DFT results

With r²SCAN, we obtain for Ca1 O3 Te1 in P21, no. 4 a shear modulus of 20.2 GPa, a Young's modulus of 49.3 GPa, a Poisson ratio of 0.22, a density of 4.17 g/cm³, a hydrostatic bulk modulus of 25.0 GPa and a universal anisotropy index of 1.5.

Calculations on Nb2 Ru1 Si2 in P4/mbm, no. 127 with r²SCAN yield a shear modulus of 129 GPa, a Young's modulus of 323 GPa, a Poisson ratio of 0.25, a density of 7.53 g/cm³, a hydrostatic bulk modulus of 216 GPa and a universal anisotropy index of 0.10.